DFT-HSE06 gives orthorhombic Rb2CuAs (space group Cmcm, no. 63) a calculated band gap of 1.8 eV.